cubic BN, vacancy-Si pair (V_B–Si_B), charge -1, Cs symmetry, atom: the defect's Si, with 4 N as neighbours
functional: PBEsol at r2SCAN's lattice
highest single-atom vibrational wavenumber with all other atoms frozen: 745 1/cm